yttrium orthoaluminate (YAlO$_3$) [R32, #155] (ε_[1$\bar{1}$00] = +2.4%, uniaxial) was studied in WC, where its effective mass of electrons equals 0.47 m_0. Within HSE06@PBE, CdSnO$_2$ [P2$_1$/m, #11] (at the lattice parameters of MgSnO$_2$) is found to have a calculated bandgap energy of 0.93 eV. ordered Mo$_{0.5}$W$_{0.5}$S$_{1.5}$Se$_{0.5}$ [Pm, #6] was studied in r²SCAN+D3(BJ), where its avg. NN distance at the W site (6 neighbors) equals 2.423 Å. Within LDA, ordered PbSe$_{0.5}$Te$_{0.5}$ [R$\bar{3}$m, #166] (+2% equibiaxial strain in (0001)) is found to have a V/N of 30.0 Å³/atom. Within HSE06@PBE, a two-dimensional structure of ordered InSe$_{0.5}$S$_{0.5}$ (uniaxially strained by +4.8% along a shortest lattice vector) is found to have a calculated bandgap energy of 1.91 eV. ordered NiGe$_{0.5}$Si$_{0.5}$ [Pmm2, #25] (ε_[100] = -1%, uniaxial) was studied in PBE+D2, where its electronic DOS in a window of about ±0.2 eV centered on the Fermi energy equals 0.319 states/eV per atom and its average v$_F$ equals 5.750 10⁵ m/s. AlSbO$_2$Se$_2$ [Cmmm, #65] was studied in PW91, where its electronic DOS in a window of about ±0.2 eV centered on the Fermi energy equals 0.355 states/eV per atom. Within PBEsol, CoIr$_2$ [P$\bar{3}$m1, #164] is found to have a ρ of 18.85 g cm⁻³, an avg. NN distance r$_{NN}$ of 2.560 Å, a unit-cell edge length a of 2.663 Å, a unit cell dimension c of 6.357 Å and an avg. NN distance at the Ir site (12 neighbors) of 2.656 Å. YGaN2 [Cm] was studied in PBEsol, where its avg. NN distance at the Y site (4 neighbors) equals 2.231 Å. In the lab, KNiF3 (Pm-3m) shows an ordered moment of 2.2 μB (cubic, for Ni, 4.2 K). Within PBEsol+U, cubic perovskite KNiF3 [Pm-3m] (remark: not the ground state) is found to have a largest local magnetic moment (spin contribution) of 1.799 μ_B. BaCoPtAs2 [I-4m2] (on the lattice of BaCoNiAs2) was studied in PBEsol (remark: doubtful), where its largest local magnetic moment (spin contribution) equals 0.821 μ_B. zinc metastannate (ZnSnO$_3$) [R32, #155] (-2% equibiaxial strain in (0001)) was studied in MACE-MPA-0 (machine-learned potential), where its total energy per atom referenced to zero strain equals 9.217 meV atom⁻¹ and its avg. in-plane stress (+ = tension) equals -6.336 GPa. Within rSCAN, lacunar spinel Mo$_4$AlS$_8$ [F$\bar{4}$3m, #216] is found to have an electronic DOS in a window of about ±0.4 eV centered on the Fermi energy of 0.453 states/eV per atom, a spin polarization around the Fermi energy of -25.83 % and a largest local magnetic moment (spin contribution) of 0.205 μ_B. Within GW (G0W0@PBEsol), BeCdNI [P3m1, #156] (at 5 GPa) is found to have a calculated lowest direct band-gap energy E$_{dir}$ of 1.547 eV. In experiments on Co2MnSi (Fm-3m), the ordered moment is 3.57 μB (Heusler, for Mn). Within PBE, Heusler Co$_2$MnSi is found to have an average v$_F$ of 5.291 10⁵ m/s and a largest local magnetic moment (spin contribution) of 2.855 μ_B. Ca$_3$CdCu$_2$O$_6$ [P2/m, #10] was studied in r2SCAN, where its calculated bandgap energy equals 0.00 eV.